## SrCaSO in I41md
PBEsol results
remark: doubtful: the cell and its end members may not have kept one structure
E_mix (ref. SrCaO2 and SrCaS2, both I41/amd): 138.7 meV/atom